At the DFT (r2SCAN) level, a Cu-for-Mn substitution in MnCrV3 [C2/c, no. 15] (1 in 6) shows a unit-cell edge length a of 4.090 Å, a unit cell dimension b of 14.60 Å, a lattice constant c of 4.085 Å, an avg. dopant–NN distance (8 neighbors) of 2.543 Å and a volumetric strain based on volume per atom of 0.595 %. At the PBEsol+D3 level, a K-for-Na substitution in NaBH3 [P-1, no. 2] (1 in 12) (remark: doubtful: it includes the strain energy of another functional's geometry) shows a substitution energy E_sub of -0.2 eV. At the hybrid DFT (HSE06) level, ordered In0.75Ga0.25P0.25As0.75 (010) [Cm, no. 8] (4.2 Å film) shows a calculated energy band gap of 2.3 eV. At the hybrid DFT (HSE06) level, ordered Cs0.2Rb0.8Br (001) [Immm, no. 71] (12.2 Å film) shows a calculated E_g^dir of 4.800 eV. At the DFT (LDA) level, a neutral Ca vacancy in CdCa2I6 [P-31m, no. 162] (27-atom cell, from the pure elements) (remark: doubtful: it includes the strain energy of another functional's geometry) shows a ΔE_f of 6.8 eV. According to MS0, the (010) surface of SrV2O6 [C2/m] (3.6 Å film) has an electron affinity (EA) of 4.3 eV. At the DFT-PBEsol level, H8CdCuO4Cl4 [P-1, no. 2] shows a maximum local spin moment of 0.581 μB. According to DFT-PBEsol, W substituting for Sn in rock-salt SnTe [Fm-3m] (1 in 16) (remark: doubtful) has a substitution energy E_sub of 3.7 eV. According to DFT-PBEsol, a neutral Ti vacancy (13-fold site) in Ti6NiBi2 [P31m] (27-atom cell) has a near-Fermi-level density of states (DOS, window half-width ≈ 0.4 eV) of 1.115 states/eV per atom. At the DFT-PBEsol level, the (101) surface of Mg5Zr4 [I4/mmm] (7.6 Å film) shows a γ_surf of 1.4 J/m2. According to HISS, Hf substituting for Y in Mg3Y3Rh2Zn [P31m] (1 in 9) has a near-Fermi-level density of states (DOS, window half-width ≈ 0.4 eV) of 0.534 states/eV per atom. At the r²SCAN+SOC level, InRh5Ta4 [P4/mmm, no. 123] (remark: doubtful: it includes the strain energy of another functional's geometry) shows a formation energy per atom of -0.5 eV per atom. According to hybrid DFT (HSE06), FeSrO2Cl (110) [C2/m, no. 12] (10.8 Å film) (remark: not the ground state) has an IP of 5.7 eV. At the hybrid DFT (HSE06) level, a Mo-for-Al substitution (6-fold site) in Al2Ca2O5 [Ima2, no. 46] (1 in 8) shows a unit-cell edge length a of 14.25 Å, a unit cell dimension b of 5.550 Å, a lattice constant c of 5.301 Å, an avg. dopant–NN distance (6 neighbors) of 2.084 Å and a volumetric strain based on volume per atom of 3.221 %. At the DFT-PBEsol level, a neutral Bi vacancy in Sc2Zr2BiAs [I4mm] (30-atom cell, from the pure elements) shows a ΔE_f of 3.5 eV. According to HSEsol, a Li-for-Al substitution (site 1 of 3) in orthorhombic Al6Mn (1 in 24) has a near-Fermi-level density of states (DOS, window half-width ≈ 0.4 eV) of 0.228 states/eV per atom.